{"compound": "AlF6LiRb2", "space_group": "P-3m1", "system": "-1% equibiaxial strain in (11-20)", "method": "DFT-PBEsol", "lowest ω_opt(Γ) (< 0 if imaginary) [1/cm]": 38.95}
{"compound": "pyrite-type magnesium peroxide", "method": "DFT-PBEsol", "lowest ω_opt(Γ) (< 0 if imaginary) [1/cm]": 216.1}
{"compound": "cuprite (cuprous oxide)", "system": "under an applied pressure of 2 GPa", "method": "DFT-PBEsol", "lowest ω_opt(Γ) (< 0 if imaginary) [1/cm]": 66.24}
{"compound": "Cu2Ti3", "space_group": "I4/mmm", "system": "under an applied pressure of 8 GPa", "method": "DFT-PBEsol", "lowest ω_opt(Γ) (< 0 if imaginary) [1/cm]": 163.3}
{"compound": "Ta3W5", "space_group": "Im-3m", "method": "DFT-PBEsol", "lowest ω_opt(Γ) (< 0 if imaginary) [1/cm]": 142.2}
{"compound": "Cl6InSb", "space_group": "P312", "method": "rVV10", "lowest ω_opt(Γ) (< 0 if imaginary) [1/cm]": 30.01}
{"compound": "PtSc3Zn2", "space_group": "P-3m1", "method": "DFT-PBEsol", "lowest ω_opt(Γ) (< 0 if imaginary) [1/cm]": 65.91, "ρph(300 K) in the ab plane [uOhm cm]": 40.70, "ρph(300 K) along c [uOhm cm]": 62.23, "total EPC strength λ": 0.532, "electron mean free path (EMFP) at 300 K [nm]": 3.130}
{"compound": "BaCaLi2Sb2", "space_group": "P-3m1", "method": "DFT (r2SCAN)", "lowest ω_opt(Γ) (< 0 if imaginary) [1/cm]": 71.21}
{"compound": "CdSnPAs", "space_group": "I212121", "system": "+1% biaxial strain in the (100) plane", "method": "DFT (r2SCAN)", "lowest ω_opt(Γ) (< 0 if imaginary) [1/cm]": 52.37}
{"compound": "MoSe3TeZr", "space_group": "P3m1", "method": "r²SCAN+rVV10", "lowest ω_opt(Γ) (< 0 if imaginary) [1/cm]": 28.21}
{"compound": "D022 tantalum trialuminide", "space_group": "I4/mmm", "system": "+2% equibiaxial strain in (001)", "method": "BEEF-vdW", "lowest ω_opt(Γ) (< 0 if imaginary) [1/cm]": 154.0}
{"compound": "CrTi2", "space_group": "Cmcm", "system": "-1.5% (001) biaxial strain, out-of-plane dimension fixed", "method": "DFT (r2SCAN)", "lowest ω_opt(Γ) (< 0 if imaginary) [1/cm]": 118.2}
{"compound": "strontium superoxide", "space_group": "P2/m", "method": "DFT-PBEsol", "lowest ω_opt(Γ) (< 0 if imaginary) [1/cm]": 20.17}
{"compound": "CIn2O", "space_group": "P-4m2", "method": "PET-OMat-S (machine-learned potential)", "lowest ω_opt(Γ) (< 0 if imaginary) [1/cm]": 117.2, "mean κ_lat (T = 300 K) [W/m·K]": 29.86, "κph(300 K) perpendicular to the c axis [W/m·K]": 33.48, "c-axis component of the lattice thermal conductivity tensor at 300 K [W/m·K]": 22.60, "κl,avg (300 K, no isotope scattering) [W/m·K]": 30.07}
{"compound": "CdZn3O4", "space_group": "R3m", "method": "DFT-PBEsol", "lowest ω_opt(Γ) (< 0 if imaginary) [1/cm]": 40.76, "mean κ_lat (T = 300 K) [W/m·K]": 11.24, "κph(300 K) perpendicular to the c axis [W/m·K]": 14.05, "κl,avg (300 K, no isotope scattering) [W/m·K]": 11.93}
{"compound": "monoclinic NiTi", "system": "+2.4% shear deformation between [100] and [010]", "method": "MEAM (force field)", "remark": "doubtful: it relaxed to a cell whose proportions differ from the given one's by over 8%", "lowest ω_opt(Γ) (< 0 if imaginary) [1/cm]": 196.5}